DFT results

* B1 ScS, +1% biaxial strain parallel to (001): r2SCAN meta-GGA lowest optical phonon at the zone centre (negative if imaginary) 295.7 cm⁻¹
* bct Si (I4/mmm, #139): GFN1-xTB (tight binding) lowest optical phonon at the zone centre (negative if imaginary) 118.9 cm⁻¹
* zinc-blende CdSe (F4̄3m, #216), +1.5% biaxial strain parallel to (111): r2SCAN meta-GGA lowest optical phonon at the zone centre (negative if imaginary) 157.7 cm⁻¹
* ordered Cd₀.₅Hg₀.₅S (P3m1, #156), +1.5% biaxial strain parallel to (0001): Stillinger-Weber (force field) lowest optical phonon at the zone centre (negative if imaginary) 74.05 cm⁻¹
* intermetallic ZrCd₃ (Pm3̄m, #221): DFT (PBE) lowest optical phonon at the zone centre (negative if imaginary) 90.16 cm⁻¹
* ordered CaS₀.₅Se₀.₅ (P6̄m2, #187): r2SCAN meta-GGA lowest optical phonon at the zone centre (negative if imaginary) 104.3 cm⁻¹
* cerium barium niobium oxide CeBa₂NbO₆ (P4/mmm, #123): SevenNet-l3i5 (machine-learned potential) lowest optical phonon at the zone centre (negative if imaginary) -113.1 cm⁻¹
* ordered W₀.₅Mo₀.₅Se₂, sheet, under an in-plane biaxial strain of -1%: GFN1-xTB (tight binding) lowest optical phonon at the zone centre (negative if imaginary) 90.34 cm⁻¹
* RbGeBrI₂ (Cm, #8), uniaxial ε_[001] = +3.6%, ε⊥ = 0: PET-OMat-S (machine-learned potential) lowest optical phonon at the zone centre (negative if imaginary) 10.48 cm⁻¹
* CrTaO4 (Cmcm): SevenNet-0 (machine-learned potential) lowest optical phonon at the zone centre (negative if imaginary) 88.67 cm⁻¹
* ordered Mg₀.₅Zn₀.₅O (Fmm2, #42): DFT (PBEsol) lowest optical phonon at the zone centre (negative if imaginary) 107.2 cm⁻¹, mean electronic relative permittivity 3.800, long-wavelength refractive index (mean over directions) 1.949
* ordered Cd₀.₂₅Zn₀.₇₅Se₀.₅Te₀.₅ (Pm, #6): Stillinger-Weber (force field) lowest optical phonon at the zone centre (negative if imaginary) 67.50 cm⁻¹
* WRe (Cmmm), -1% biaxial strain in the (100) plane: SevenNet-l3i5 (machine-learned potential) lowest optical phonon at the zone centre (negative if imaginary) 59.79 cm⁻¹
* strontium lanthanum iron oxide SrLa₂FeO₆ (R3̄, #148): PET-OMat-S (machine-learned potential) lowest optical phonon at the zone centre (negative if imaginary) -51.57 cm⁻¹
* Al2CS (R3m), -0.5% uniaxial strain along [1-100]: DFT (PBEsol) lowest optical phonon at the zone centre (negative if imaginary) 141.9 cm⁻¹
* iridium cobalt silicide IrCo₃Si₄ (R3, #146), [0001] axis strained uniaxially by +2%: r2SCAN meta-GGA lowest optical phonon at the zone centre (negative if imaginary) 138.5 cm⁻¹
* AuBaTeF (P4/nmm, #129): SevenNet-l3i5 (machine-learned potential) lowest optical phonon at the zone centre (negative if imaginary) -50.88 cm⁻¹
* ordered MgBeTe₀.₅Se₁.₅ (R3m, #160): PET-OMat-S (machine-learned potential) lowest optical phonon at the zone centre (negative if imaginary) 37.02 cm⁻¹
* platinum sulfide PtS₂ (P3̄m1, #164): GFN1-xTB (tight binding) lowest optical phonon at the zone centre (negative if imaginary) -249.0 cm⁻¹
* ordered Mg₀.₅Zn₀.₅Te (P4̄m2, #115): DFT (PBEsol) lowest optical phonon at the zone centre (negative if imaginary) 50.63 cm⁻¹
* lithium scandium cobalt hydride LiScCoH₅ (P4/nmm, #129), +1.5% biaxial strain parallel to (001): PET-OMat-S (machine-learned potential) lowest optical phonon at the zone centre (negative if imaginary) 109.5 cm⁻¹
* ordered Hg₀.₅Zn₀.₅S (P3m1, #156), [112̄0] axis strained uniaxially by -3%: Stillinger-Weber (force field) lowest optical phonon at the zone centre (negative if imaginary) 72.20 cm⁻¹
* titanium oxide TiO₂ (P3₂21, #154): PET-OMAD-S (machine-learned potential) lowest optical phonon at the zone centre (negative if imaginary) 31.85 cm⁻¹
* ordered In₀.₅Ga₀.₅P₀.₅As₀.₅ (P3m1, #156), (0001) biaxial strain, ε∥ = -2.4%, ε⊥ = 0: GFN1-xTB (tight binding) lowest optical phonon at the zone centre (negative if imaginary) 28.00 cm⁻¹
* Cd₄YSbO₄ (P4/mmm, #123): DFT (PBE) lowest optical phonon at the zone centre (negative if imaginary) 37.45 cm⁻¹
* powellite (MoCaO₄): DFT (PBE) lowest optical phonon at the zone centre (negative if imaginary) 110.7 cm⁻¹, mean electronic relative permittivity 3.877, long-wavelength refractive index (mean over directions) 1.969, birefringence (extraordinary less ordinary index) 0.005 [lab value: refractive index 1.974 (powellite, tetragonal, at 589 nm), size of the birefringence 0.011 (powellite, at 589 nm)]
* ScGaN2 (P4/mmm): PET-OMat-S (machine-learned potential) lowest optical phonon at the zone centre (negative if imaginary) 93.47 cm⁻¹
* barium palladium phosphide BaPd₂P₂ (P4/mmm, #123): DFT (PBE) lowest optical phonon at the zone centre (negative if imaginary) 79.43 cm⁻¹
* ordered Si₀.₁₂₅Ge₀.₈₇₅ (P4̄3m, #215), (111) biaxial strain, ε∥ = +1.6%, ε⊥ = 0: PET-OMAD-S (machine-learned potential) lowest optical phonon at the zone centre (negative if imaginary) 75.81 cm⁻¹
* hafnium selenide HfSe₂, sheet, keeping the HfS₂ lattice: DFT (PBEsol) lowest optical phonon at the zone centre (negative if imaginary) 106.0 cm⁻¹
* ordered Cd₀.₅Zn₀.₅WO₄ (P2, #3): CHGNet 0.3.0 (machine-learned potential) lowest optical phonon at the zone centre (negative if imaginary) 66.14 cm⁻¹
* platinum silver aluminum arsenide Pt₂Ag₂AlAs (P4mm, #99): PET-OMAD-S (machine-learned potential) lowest optical phonon at the zone centre (negative if imaginary) 45.58 cm⁻¹